Simulation summary

clean Si(001)-2×1, reaction Si3H8(g) → SiH(SiH3)2* + H* (dissociative adsorption) at neighbouring atoms of two dimers in one row (bare Ge and bare Ge), 2.36 nm² cell
functional: r2SCAN+rVV10
remark: a state with two lone dangling bonds may have a lower, spin-polarized form
length of the new Si-Ge bond in the product: 2.38 Å
length of the new H-Ge bond in the product: 1.54 Å

gas-phase reaction Ru(C2H5)Cp(CO)2 + SiF(OSiH3)3 → RuCpF(CO)2 + Si(OSiH3)3(CH2CH3), second reactant: a molecular model of a fluoride; surface modeled: silica
functional: ωB97X-D3(BJ)
Ru-F distance (new bond in the first product): 2.00 Å
Ru-F Mayer bond order (new bond in the first product): 0.72
Hirshfeld charge on the Ru in the first product: 0.38 e
Si-C distance (new bond in the second product): 1.84 Å
Si-C Mayer bond order (new bond in the second product): 1.16
Hirshfeld charge on the Si at the reaction site in the second product: 0.56 e

polar orthorhombic (Pca21) HfO2 with Sr on 3.12% of the cation sites and compensating vacancies on 1.56% of the O sites, (001) film at -1% biaxial strain, one quasi-random Hf31SrO63 cell, single domain, axis 1 the long one and 3 along the polarization as counted from fluorite
functional: r2SCAN+rVV10
remark: not checked against measurements
piezoelectric constant d33,f of a clamped film (along its normal): -2.83 pm/V

nickel disilicide (Fm-3m, No. 225), Al_i center
functional: DFT (r2SCAN)
remark: the real crystal may never be dilute in its defects
relaxation volume (192-site supercell): 18.4 Å³
distance from the defect atom to the nearest Si atom: 2.49 Å
Bader charge of the Al defect atom: 2.34 e

cubic gallium phosphide, Co_Ga center, 1 × 10^20 defects per cm^3, each with charge -1 and 3 unpaired electrons, no phonon scattering by free carriers
functional: PBEsol (partly with r2SCAN force constants) + T-matrix and Boltzmann transport
remark: the same calculation in r2SCAN missed its lab check on dopants that give free carriers; the defect's scattering is probably a little low; leaves out scattering by the defect's spin or reorientation; the change in the bonds probably reaches beyond the atoms calculated
mean phonon-defect scattering rate from the force-constant change alone (0.5 THz): 0.0020 ns⁻¹
mean phonon-defect scattering rate from the force-constant change alone (1 THz): 0.037 ns⁻¹
mean phonon-defect scattering rate from the force-constant change alone (1.5 THz): 0.24 ns⁻¹
mean phonon-defect scattering rate from the force-constant change alone (2 THz): 1.4 ns⁻¹
mean phonon-defect scattering rate from the force-constant change alone (3 THz): 25 ns⁻¹

a (111) superlattice of perovskite SrTiO3 and CaHfO3, 3 and 1 cation planes in turn, stress-free, space group R3, pseudocubic axes a ≤ b ≤ c, single domain at 0 K and fixed strain
functional: DFT (PBEsol)
remark: the same calculation in r2SCAN+rVV10 missed its lab check; the cell is polar, so this may be a frozen ferroelectric's response; omits the quantum motion that keeps real SrTiO3 non-polar
lowest principal static permittivity: 63.4
middle principal static permittivity: 73.1
highest principal static permittivity: 73.6

amorphous Al2O3 with 7.2 OH per nm², reaction Ru(cymene)(chd) → Ru(cymene)* + chd (Ru(cymene)(chd) = (1,3-cyclohexadiene)(p-cymene)ruthenium), 1.11 nm² cell
functional: optB88-vdW//r2SCAN+rVV10
remark: not checked against measurements; one patch of a glass that a learned potential made; other bonds change too; the adsorbed product is no minimum; the slab has a lower form
desorption energy of the gaseous product: 1.06 eV

wurtzite ZnO (P63mc), vacancy of O next to interstitial H, net spin 0 μB at charge +3 and 1 μB at charge +2, in a metastable form at charge +3
functional: hybrid DFT (HSE06)
remark: one charge is never the lowest (negative U); the pair isn't bound at some charges; such energies were too low in their lab check
vertical photoionization energy (electron release from charge +2): 2.51 eV

Ti cluster of 2 atoms on the Si(111) surface, each top Si site bearing a single CH3, lowest total energy among the structures sampled, no cluster-surface reaction
functional: rev-vdW-DF2
remark: the same calculation in r2SCAN+rVV10 missed its lab check; an atom lies within the surface; may include a change of the surface itself; rests on an intact structure that is metastable against reacting with the surface; the flat form isn't level
binding energy per atom against isolated adatoms (positive if bound): -0.27 eV
energy to detach one atom as an isolated adatom: -0.53 eV

PH3 adsorbed on α-quartz SiO2(0001) with 9.7 geminal silanols per nm², coverage 0.70 per nm², intact
functional: CCSD(T)-corrected RPA+rSE//r2SCAN+rVV10
remark: not checked against measurements
adsorption energy (negative if bound): -0.21 eV

InGaZnO4 in the amorphous state, In atom (neighbours O at 2.05, 2.09, 2.24 and 2.34 Å; H at 1.75 Å; nearest metal In at 3.17 Å; 1.75 Å from the defect) at an O vacancy holding two H (charge 0; as two H on metals; the missing O was bonded to 2 In and 1 Zn; nearest metals In at 2.0 Å, In at 2.4 Å, Zn at 3.2 Å, Ga at 3.3 Å and Ga at 3.6 Å)
functional: r2SCAN ΔSCF
remark: not checked against measurements; a learned potential made the glass
core-level In 3d binding-energy shift (relative to its element's mean in the defect-free film): 0.24 eV

reorganized amorphous Si3N4 network with fluorine and NH present, recoil ejection of NH from the surface, one run with NH recoiling as a unit at an initial 8.585 eV along the outward normal, bound to the surface by 2 N–Si bonds, its N starting 0.68 Å below the uppermost atom, 1.16 nm² supercell at 0 K
functional: r2SCAN molecular dynamics
remark: a learned potential made the glass
gain in potential energy (at 5.41 fs): 2.61 eV
gain in potential energy (at 12.38 fs): 5.12 eV
gain in potential energy (at 25.77 fs): 7.15 eV
gain in potential energy (at 45.09 fs): 7.24 eV
gain in potential energy (at 74.13 fs): 7.45 eV
gain in potential energy (at 109.61 fs): 7.30 eV

hydrogen interstitial near the interface between orthorhombic Hf0.5Zr0.5O2(100) and amorphous SiO2, 4.1 Å into the orthorhombic Hf0.5Zr0.5O2 from interface 2, bonded to 1 O at charge +1, bonded to 1 Hf + 2 Zr at charge -1, Fermi level at the VBM of orthorhombic Hf0.5Zr0.5O2, against H2 molecules
functional: HISS
remark: one site in one model; the H stays a proton, with its electrons on the stack's own atoms; not checked against measurements
formation energy (charge 0): 2.73 eV

TiO2 in the amorphous state, reaction Ti-O + H2 → Ti-H + H-O of one molecule with one Ti-O bond, local geometry of one bond selected for a low transition state: length 1.87 Å, Ti–O–Ti angles involving it 101° and 124°, 5 O nearest neighbours at the attacked Ti, 3 Ti at the leaving O
functional: transition-state theory on r2SCAN+rVV10
remark: not checked against measurements; a learned potential made the glass; other bonds change too; may be several orders of magnitude too high; the search is unsure in glasses with a metal; reducing the cations instead may be far more favourable; the attacked bond doesn't fully break; no tunnelling or back reaction
log10 of the rate per bond in s⁻¹ (in equilibrium with the gas at 1 bar, 25 °C): -13.4

aqueous [Al(C5HF6O2)(H2O)4]²⁺, octahedral, singlet, ligand bound by 2 carbonyl O; ligand, in any protonation state: hexafluoroacetylacetonate
functional: B3LYP-D4/C-PCM with no outer waters
O-H bond length of the most positive H: 0.973 Å
zero-point energy: 443.5 kJ/mol
coordination number of Al: 6

gaseous CoOBr2, name: dibromooxocobalt
functional: ωB97M-V//ωB97X-D3(BJ)
electronic energy of the sextet relative to the quartet: 0.27 eV

wurtzite AlN with Sr on 12.5% of the cation sites and Si on 12.5% of the cation sites, stress-free, one quasi-random Al36Sr6Si6N48 cell
functional: r2SCAN+rVV10
longitudinal sound speed along c at open circuit: 9.66 km/s

gaseous Ru(C6H6)(chd), name: (benzene)(1,3-cyclohexadiene)ruthenium
functional: ωB97M-V without VV10//ωB97X-D3(BJ)
remark: not checked against measurements
mean static electronic polarizability: 23.9 Å³

hydroxylated ZrO2(-111) in the monoclinic phase, with 4.5 bridging OH/nm², reaction O-[C3H9Si]* + HfCl4 → O-HfCl3* + [C3H9Si]Cl at a full inhibitor layer of (dimethylamino)trimethylsilane (bound by SiMe3(NMe2) + H* → SiC3H9* + C2H7N; 3.0 per nm²), 1.33 nm² of surface per supercell
functional: r2SCAN+rVV10
reacting Si-Cl distance at the transition state: 2.33 Å
reacting Hf-O distance at the transition state: 2.00 Å
reacting Si-O distance at the transition state: 2.04 Å
reacting Hf-Cl distance at the transition state: 2.55 Å

TiN(001)/a-Al2O3/TiN(001) stack, Al atom (bonded to 5 O at 1.80 to 2.06 Å and 1 N at 2.06 Å; 2.1 Å into the amorphous Al2O3 from the electrode's outer plane) in a stack
functional: LAK ΔSCF on r2SCAN geometries
remark: atoms' shifts narrowly missed their lab check; one small model of the interface; the stack has a lower, rebuilt form; the oxide's binding energies are probably too high
core-level Al 2p binding energy (from the Fermi level, calibrated to one measured line): 75.27 eV

clean (111) surface of iridium, Cl atom (in Cl5W; bonded to W, and to Ir of the surface; one of 4 alike) of reacted WCl6 (split into Cl5W (on Ir) and Cl (on Ir)), coverage 0.98 × 10¹⁴ cm⁻²
functional: r2SCAN on r2SCAN+rVV10 geometries
remark: other products may be lower
Bader charge of Cl (ground state): -0.42 e
Bader charge of Cl (with the core hole, counting its charge): 0.01 e
adsorbate's gain of Bader electrons with the core hole (which overstates the charge transfer): 0.76
range of the initial-state Cl 2p3/2 shifts over the like atoms (highest less lowest): 0.30 eV

gas-phase DI channel e⁻ + Si2H3 → 2e⁻ + SiHSiH⁺ + H, parent molecule: disilenyl radical
functional: B2GP-PLYP-D3(BJ)//ωB97X-D3(BJ)
remark: not checked against measurements
thermochemical threshold energy at 0 K: 10.17 eV

La2Rh3Si5 (Ibam), r2SCAN structure, axes c < a < b
functional: r2SCAN + SOC + Boltzmann transport with a constant mean free path
remark: not checked against measurements
transverse orbital magnetoresistance Δρ/ρ (averaged over three axes, with field times mean free path at 100 T nm): 5.7 %
transverse orbital magnetoresistance Δρ/ρ (averaged over three axes, with field times mean free path at 1000 T nm): 110 %
longitudinal orbital magnetoresistance Δρ/ρ (averaged over three axes, with field times mean free path at 100 T nm): 2.7 %
longitudinal orbital magnetoresistance Δρ/ρ (averaged over three axes, with field times mean free path at 1000 T nm): 38 %

β-Ga2O3 (C2/m) with Si on 8.33% of the Ga sites (3.2×10²¹ cm⁻³), periodic array of neutral dopants, site beside 4 O, at the undoped r2SCAN lattice, no spin-orbit coupling
functional: HSE06 on r2SCAN geometries
remark: not checked against measurements
shift of the valence band edge on doping (aligned at the host's cores): -0.096 eV
spectral weight kept by the valence band edge: 88 %
share of the valence band edge on Si: 0.2 %
shift of the conduction band edge on doping (aligned at the host's cores): -0.384 eV
spectral weight kept by the conduction band edge: 98 %
share of the conduction band edge on Si: 2.5 %